Q: What does HSE06 give for a (110) slab of ZnNiCoGe in F-43m (8.1 Å film)?
A: The calculated VBM–CBM gap is 0.00 eV.

Task: estimate the HSE06 result for the (100) surface of Y2HfP3 in I4/mmm (11.6 Å film).
Answer: calculated VBM–CBM gap 0.00 eV

Q: What does HSE06 give for the (10-10) surface of beta-SrCN2 in R-3m (4.6 Å film)?
A: The calculated VBM–CBM gap is 3.06 eV.

Task: estimate the r2SCAN result for a (100) slab of Cd3SSeTe in Imm2 (8.7 Å film).
Answer: calculated VBM–CBM gap 1.57 eV

Task: estimate the PBEsol result for the (110) surface of ZrPt5Zn4 in P4/mmm (6.1 Å film).
Answer: calculated VBM–CBM gap 0.00 eV

Task: estimate the HSE12 result for a 2D sheet of HfScTe4 in P2/m (3 layers).
Answer: calculated VBM–CBM gap 0.00 eV

Task: estimate the HSEsol+SOC result for a (11-20) slab of ordered Ba0.5Ca0.5AgZn in P-3m1 (4.7 Å film).
Answer: calculated VBM–CBM gap 0.00 eV

Task: estimate the HISS+SOC result for the (11-20) surface of HgZn2S2Se in P3m1 (9.9 Å film).
Answer: calculated VBM–CBM gap 2.66 eV